{"compound": "Zr4TaNbN6", "space_group": "Pm", "method": "r2SCAN", "formation energy per atom [eV atom⁻¹]": -1.69}
{"compound": "tetragonal Sc2WOs4IrB2", "space_group": "P4/mbm, no. 127", "method": "PBEsol", "formation energy per atom [eV atom⁻¹]": -0.49}
{"compound": "monoclinic LaAg3Sb2 (lanthanum silver antimonide)", "space_group": "P2/c, no. 13", "method": "r²SCAN+rVV10", "formation energy per atom [eV atom⁻¹]": -0.50}
{"compound": "MnTiIrO6", "space_group": "Cmm2", "method": "r²SCAN+U", "formation energy per atom [eV atom⁻¹]": -2.04}
{"compound": "monoclinic Al2HfSe5 (aluminum hafnium selenide)", "space_group": "C2/m, no. 12", "method": "r²SCAN+rVV10", "formation energy per atom [eV atom⁻¹]": -1.19}
{"compound": "trigonal MgNiGe3As4", "space_group": "P3m1, no. 156", "system": "NSP calculation", "method": "r²SCAN+rVV10", "formation energy per atom [eV atom⁻¹]": 0.04}
{"compound": "triclinic Al3NTe3", "space_group": "P-1, no. 2", "method": "r²SCAN+rVV10", "formation energy per atom [eV atom⁻¹]": -0.77}
{"compound": "monoclinic Zr2MoO7 (zirconium molybdenum oxide)", "space_group": "P21/c, no. 14", "method": "r²SCAN+rVV10", "formation energy per atom [eV atom⁻¹]": -3.07}
{"compound": "monoclinic Au2RuTe3 (gold ruthenium telluride)", "space_group": "Cm, no. 8", "method": "r²SCAN+rVV10", "formation energy per atom [eV atom⁻¹]": -0.18}
{"compound": "monoclinic Sr3LaWN5 (strontium lanthanum tungsten nitride)", "space_group": "C2/c, no. 15", "method": "r2SCAN", "formation energy per atom [eV atom⁻¹]": -1.17}
{"compound": "monoclinic FePdPt intermetallic", "space_group": "C2/m, no. 12", "method": "r2SCAN", "formation energy per atom [eV atom⁻¹]": -0.25}
{"compound": "triclinic MnRuO3(SO4)", "space_group": "P-1, no. 2", "method": "r²SCAN+U+rVV10", "formation energy per atom [eV atom⁻¹]": -1.45}
{"compound": "CuV4O10", "space_group": "C2/m", "method": "r2SCAN", "formation energy per atom [eV atom⁻¹]": -2.33}
{"compound": "tetragonal Mn4Pd3Pt intermetallic", "space_group": "I4/mmm, no. 139", "method": "r2SCAN", "formation energy per atom [eV atom⁻¹]": -0.61}
{"compound": "Sb4As2Te3", "space_group": "P-3m1", "method": "r²SCAN+D4", "formation energy per atom [eV atom⁻¹]": -0.04}
{"compound": "Bi4O5S", "space_group": "P2/c", "method": "r²SCAN+rVV10", "formation energy per atom [eV atom⁻¹]": -1.20}
{"compound": "Zn3HfO5", "space_group": "Pc", "method": "r2SCAN", "formation energy per atom [eV atom⁻¹]": -2.33}
{"compound": "RhVOF4", "space_group": "P1", "method": "r²SCAN+U", "formation energy per atom [eV atom⁻¹]": -2.38}
{"compound": "orthorhombic Ca2CuIn intermetallic", "space_group": "Cmcm, no. 63", "method": "r2SCAN", "formation energy per atom [eV atom⁻¹]": -0.32}
{"compound": "orthorhombic Ag2AlSn3Ge3 (silver aluminum tin germanide)", "space_group": "Imma, no. 74", "method": "r2SCAN", "formation energy per atom [eV atom⁻¹]": 0.22}
{"compound": "monoclinic Re2BrCl7", "space_group": "P2/c, no. 13", "method": "r²SCAN+rVV10", "formation energy per atom [eV atom⁻¹]": -0.83}
{"compound": "triclinic GaSiO2", "space_group": "P1, no. 1", "method": "r2SCAN", "formation energy per atom [eV atom⁻¹]": -2.21}
{"compound": "trigonal NiScRhO5 (nickel scandium rhodium oxide)", "space_group": "P3c1, no. 158", "method": "r²SCAN+U", "formation energy per atom [eV atom⁻¹]": -1.81}
{"compound": "Ba4CuInBi4", "space_group": "Pmmm", "method": "r2SCAN", "formation energy per atom [eV atom⁻¹]": -0.73}